Computed values

Formula  Symmetry  Method  Result
Sr4AgIn12  #229  r2SCAN  4d-projected local density of states at the Fermi level per eV per strontium atom 0.53; 4d-projected local density of states at the Fermi level per eV per silver atom 0.044; 5s-projected local density of states at the Fermi level per eV per indium atom 0.069; 5p-projected local density of states at the Fermi level per eV per indium atom 0.41
Tl2CdGeTe4  #121  r2SCAN+rVV10  hydrostatic pressure coefficient of the energy gap -204 meV/GPa; calculated hydrostatic deformation potential of the gap (dE_g/dlnV) 5.49 eV; calculated rate of change of the minimum vertical gap with the natural logarithm of volume 4.54 eV; bulk modulus (K) 26.9 GPa
Y4Ru2Rh  #166  r2SCAN  width of the photon-energy range with hyperbolic dispersion 0.00 eV; mean imaginary part of the interband dielectric function from 800 to 2500 nm 42
CeCrF5  C2/c  HSE06  max abs(m) in Cr atomic spheres 3.11 μB; max abs(m) in Ce atomic spheres 0.94 μB
lithium yttrium bromide  #15  r2SCAN+rVV10  effective hole mass along a direction tilted 2° from the normal to the a–b plane 1.0 m0; hole effective mass at 2° from the a axis 3.8 m0; m_h* along b 4.1 m0
Sr8MgMn6O20  #1  r2SCAN+U  d_NN(Mn–O) 1.79 Å; d_NN(Mg–O) 1.93 Å; d_NN(Sr–O) 2.33 Å
strontium metaniobate  #55  r2SCAN  m_h* (∥ c) 1.3 m0; m_h* along b 3.4 m0; effective mass of holes in the a direction 5.4 m0
YAg3Cl6  R-3  r2SCAN+rVV10  electron DOS effective mass 0.39 m0; conduction band effective density of states N_c at 300 K 6e+18 cm^-3; splitting between the lowest and second-lowest conduction bands 1.02 eV; hole effective mass 3.7 m0; effective hole mass for density of states calculations 13 m0; VB effective density of states at 300 K 1.2e+21 cm^-3